Computed values

| compound | case | functional | remark | result |
|---|---|---|---|---|
| α-cristobalite SiO2(101) surface with 4.9 single silanol groups per nm² | gain peak (mostly the O-H stretch of weakly hydrogen-bonded OH bonded to Si; the lower in wavenumber of 2 such) in the infrared difference spectrum (after less before, reacting groups only, field normal to the surface, 20 cm-1 line width) of the step O-SiMe3* + AlCl3 → O-AlCl2* + SiMe3Cl (earlier: SiMe3(NMe2) binds at O-H and loses NMe2 as HNMe2), 1.6 nm² per periodic cell | r2SCAN+rVV10 | such values missed their lab check in r2SCAN+rVV10; the product may have lower forms | harmonic wavenumber 3666 cm-1 |
| GaN(10-10) (bare) | band of the symmetric Si-C stretch of CH3 bonded to Si (one mode per cell) at the reacting site after the step SiMe3(NMe2) → SiMe3* + NMe2*, 1.0 nm² per periodic cell | PBEsol | the product may have lower forms | harmonic wavenumber 604 cm-1 |
| amorphous InGaZnO4 with 6.9 OH/nm² | band of the In-O stretch of OH bonded to Hf and In (one mode per cell) at the reacting site after the step O-HfCl3* + H2O → O-HfCl2(OH)* + HCl (earlier: HfCl4 binds at O-H and loses Cl as HCl), 1.2 nm² per periodic cell | PBEsol | such values missed their lab check in r2SCAN+rVV10; one small patch, and a learned potential made the glass; other bonds also changed, which the equation doesn't show; the product may have lower forms | harmonic wavenumber 490 cm-1 |
| bare Ru(0001) | band of the bend of CH bonded to two C and Co (mixed with the C-C stretch of CH bonded to two C and Co; the 3rd highest in wavenumber of 6 such; 2 modes per cell) at the reacting site after the step CoCp(CO)2 → Co(C5H5)(CO)* + CO*, 1.0 nm² cell | PBEsol | such values missed their lab check in r2SCAN+rVV10; the product may have lower forms | harmonic wavenumber (intensity-weighted mean) 1031 cm-1 |